formula  case  functional  remark  magnitude of the difference between its faces' vacuum levels [eV]
freestanding (100)-oriented tetragonal HfO$_{2}$ (P42/nmc) thin film with a thickness of 8 cation layers  planes indexed using lattice constants 3.6, 3.6, 5.2 Å, surface oxygen replaced by NH, 3 on each face of the 37 Å² cell  LDA on r²SCAN+rVV10 geometries  not checked against measurements; it may have no barrier to the lower form; sensitive to the arrangement of H; only metastable  0.00
a free-standing (001) film of 6 cation layers cut from monoclinic (P21/c) ZrO2  with 1 HF taken up on each face per 27 Å² cell  LDA on r²SCAN+rVV10 geometries  not checked against measurements; sensitive to the arrangement of H  0.00